Compound & System & Method & Remark & Result \\
\hline
reaction Rh(EtCp)(chd)* + H* → Rh(chd)* + EtCpH* on Rh(111) & EtCpH: 1-ethylcyclopentadiene, chd: 1,3-cyclohexadiene & optB88-vdW//rev-vdW-DF2 & this method puts whole depositions too far uphill & reaction energy for separately adsorbed reactants and products -1.52 eV \\
decomposition of surface-bound BHCl to surface-bound BCl and hydrogen adatom on Mo(321) & - & r²SCAN+rVV10//rev-vdW-DF2 & not checked against measurements & reaction energy for separately adsorbed reactants and products -0.73 eV \\
the reaction BNB* → BN* + B* on Ru(10-15) & - & rev-vdW-DF2 & not checked against measurements & reaction energy for separately adsorbed reactants and products -0.20 eV \\
decomposition of surface-bound WO2Cl2 to surface-bound WOCl2 and oxygen adatom on W(110) & - & RPBE//rev-vdW-DF2 & this method puts whole depositions too far uphill; a pose with a barely broken bond is lower & reaction energy for separately adsorbed reactants and products -0.83 eV \\
OH-terminated α-cristobalite SiO2(101), 4.9 single SiOH/nm² & reaction O-Hf(C5H5)(NMe2)2* → O-Hf(C5H5)(NMeCH2)* + HNMe2 (hydrogen transfer between ligands; following O-H* + HfCp(NMe2)3 → O-Hf(C5H5)(NMe2)2* + HNMe2; the grafted Hf is bonded to one O of the surface), periodic surface cell, 1.63 nm² & RPBE//r²SCAN+rVV10 & not checked against measurements & energy of reaction to the separated products, best of the sites examined 1.27 eV; energy of reaction to the adsorbed products (desorption not included) 0.80 eV \\
the reaction cyclo[CH2CHCHCHCHCHCHCH]* → cyclo[CHCHCHCHCHCHCHCH]* + H* on Cu(111) & - & rev-vdW-DF2 & not checked against measurements & reaction energy for separately adsorbed reactants and products -0.12 eV \\
a-Si3N4 with an areal density of 4.3 per nm² for NH2 and 4.3 per nm² for NH & reaction [C6H5S]* + MoCl5 → Cl* + [C6H5S]MoCl4 at a full inhibitor layer of benzenethiol (bound by PhSH + NH2* → C6H5S* + NH3; 3.4 per nm²), less one molecule per cell,, simulation cell cross-section 1.16 nm² & optB88-vdW//r²SCAN+rVV10 & not checked against measurements; its edge-sharing tetrahedra may be unusually reactive; one patch of a glass that a learned potential made; the slab has a lower form & net reaction energy with reactants and products at infinite separation 0.07 eV \\
CHNH2* → CHNH* + H* on N/Ti-terminated TiN(100) & - & r²SCAN+rVV10//rev-vdW-DF2 & not checked against measurements & reaction energy for separately adsorbed reactants and products 0.10 eV \\
the reaction Mo((CH3)3CN)2(NH)* → Mo((CH3)3CN)(NH)* + (CH3)3CN* on Mo/N-terminated β-Mo2N(001) & - & RPBE//rev-vdW-DF2 & this method puts whole depositions too far uphill; the program warned about an electronic state & reaction energy for separately adsorbed reactants and products 0.00 eV \\
decomposition of surface-bound CH2C(O)CCO to surface-bound CHC(O)CCO and hydrogen adatom on Ir(211) & - & optB88-vdW//rev-vdW-DF2 & not checked against measurements & reaction energy for separately adsorbed reactants and products -0.02 eV \\
reaction Cu(dmap)2* → Cu(dmap)* + dmap* on Al-terminated θ-CuAl2(001) & dmap: 1-dimethylamino-2-propoxide & r²SCAN+rVV10//rev-vdW-DF2 & this method puts whole depositions too far uphill & reaction energy for separately adsorbed reactants and products -1.62 eV \\
H-terminated Si(001)-(2×1) under −3.0% in-plane strain & reaction H* + H* → H2(g) (recombinative desorption) at neighbouring atoms of two dimers in one row (Si-H and Si-H), periodic surface cell, 2.22 nm² & r²SCAN+rVV10 & not checked against measurements & reaction energy to the separated products 2.35 eV; energy of reaction to the adsorbed products (desorption not included) 2.31 eV; product desorption energy 0.04 eV \\